First-principles data

formula, case, method, remark, core-electron binding energy shift ΔCEBE of O 1s from the O mean in the defect-free film [eV]
amorphous InGaZnO4, "O atom (neighbours Ga at 1.81 Å (which has 4 O), In at 2.06 Å (6 O), In at 2.10 Å (5 O)), defect-free, quenched sample 8", HSE06 ΔSCF on r²SCAN geometries, not checked against measurements; a learned potential made the glass, -0.26